First-principles data

argon–ruthenium neutral-atom pair in isolation, lowest-energy state found, separate α and β spatial orbitals
functional: scalar-relativistic r2SCAN
mean-square total spin ⟨S²⟩ at a distance of 0.25 Å: 2.07
mean-square total spin ⟨S²⟩ at a distance of 0.3 Å: 6.01
mean-square total spin ⟨S²⟩ at a distance of 0.35 Å: 2.36
mean-square total spin ⟨S²⟩ at a distance of 0.4 Å: 2.03
mean-square total spin ⟨S²⟩ at a distance of 0.45 Å: 0.00
mean-square total spin ⟨S²⟩ at a distance of 0.5 Å: 0.00